| Compound | Case | Theory | Remark | BDE(0 K) [eV] |
|---|---|---|---|---|
| gas-phase dissociation Si(O)MeCl → SiOCl + CH3 | - | ωB97M-V//ωB97X-D3(BJ) | not checked against measurements | 3.70 |
| removal of one fluorine atom from an isolated IrO2F molecule to leave IrO2 | - | B2GP-PLYP-D3(BJ)//ωB97X-D3(BJ) | not checked against measurements | 4.13 |
| gas-phase dissociation PH2(OtBu) → PH(OtBu) + H | - | ωB97M-V//ωB97X-D3(BJ) | not checked against measurements | 3.25 |
| gas-phase dissociation HfCpH2 → HfCpH + H | - | r2SCAN-D4//ωB97X-D3(BJ) | not checked against measurements; a ground state's spin is unsure; a structure keeps a stray imaginary mode | 3.15 |
| vapor-phase ScCl3(C2H4) splitting into neutral ScCl3 and C2H4 fragments | - | ωB97M-V//ωB97X-D3(BJ) | not checked against measurements | 0.83 |
| gas-phase dissociation AsMe2(NCO) → AsMe2 + NCO | - | B2GP-PLYP-D3(BJ)//ωB97X-D3(BJ) | not checked against measurements | 3.61 |
| gas-phase dissociation Sc(MeCp) → Sc + MeCp | - | r2SCAN-D4//ωB97X-D3(BJ) | not checked against measurements | 3.84 |
| gas-phase dissociation SiMe2(nPr) → SiMe2 + nPr | - | PBE0-D3(BJ)//ωB97X-D3(BJ) | not checked against measurements | 2.64 |
| the gas-phase dissociation InH(NH3) → InH + NH3 | - | B2GP-PLYP-D3(BJ)//ωB97X-D3(BJ) | not checked against measurements | 0.37 |
| the gas-phase dissociation GeH2(NCMe) → GeH2 + MeCN | NCMe: acetonitrile | PBE0-D3(BJ)//ωB97X-D3(BJ) | not checked against measurements | 0.76 |
| gas-phase dissociation EtCOOH → CH3CHC(O)OH + H | parent molecule: propionic acid | B2GP-PLYP-D3(BJ)//ωB97X-D3(BJ) | not checked against measurements | 3.87 |
| gas-phase dissociation GeCl2(SMe2) → GeCl(SMe2) + Cl | - | B2GP-PLYP-D3(BJ)//ωB97X-D3(BJ) | not checked against measurements | 4.00 |
| gas-phase dissociation SiF2(OSiMe3) → SiF(OSiMe3) + F | - | PBE0-D3(BJ)//ωB97X-D3(BJ) | not checked against measurements | 4.59 |
| gas-phase dissociation SiMe2(OSiMe3)2 → (CH3)3SiOSi(CH3)2OSi(CH2)(CH3)2 + H | parent molecule: octamethyltrisiloxane | PBE0-D3(BJ)//ωB97X-D3(BJ) | not checked against measurements | 4.17 |
| removal of one chlorine atom from an isolated AsO2Cl molecule to leave AsO2 | - | B2GP-PLYP-D3(BJ)//ωB97X-D3(BJ) | not checked against measurements | 2.56 |
| gas-phase dissociation SeH(OiPr) → Se(OiPr) + H | - | B2GP-PLYP-D3(BJ)//ωB97X-D3(BJ) | not checked against measurements | 2.81 |